First-principles data

MACE-MPA-0 (machine-learned potential) gives Al<sub>2</sub>Ni<sub>3</sub>Co<sub>3</sub>Nb<sub>4</sub> in Pm a heat of formation of -0.35 eV per atom. r2SCAN+SOC gives Al<sub>3</sub>AgY<sub>4</sub> in P4/mmm (remark: doubtful: it includes the strain energy of another functional's geometry) a heat of formation of -0.43 eV per atom. DFT-PBEsol gives In<sub>4</sub>Ni<sub>2</sub>Mg in R-3m a heat of formation of -0.11 eV per atom. mBEEF predicts that LaCu2GaGe in P4/nmm (remark: doubtful: it includes the strain energy of another functional's geometry) has a heat of formation of -0.60 eV per atom. DFT-PBEsol predicts that Mg<sub>2</sub>Cu<sub>4</sub>SiGeSe<sub>4</sub>S<sub>4</sub> in Amm2 has a heat of formation of -0.59 eV per atom. DFT-r2SCAN gives Pd<sub>6</sub>Ti<sub>2</sub>HfZr<sub>3</sub> in Cmmm a heat of formation of -0.59 eV per atom. SevenNet-l3i5 (machine-learned potential) predicts that Au<sub>2</sub>NaCs<sub>3</sub>As<sub>2</sub> in Pm has a heat of formation of -0.50 eV per atom. AM05 predicts that Sr3SiO in Pnma (remark: doubtful: it includes the strain energy of another functional's geometry) has a heat of formation of -1.46 eV per atom.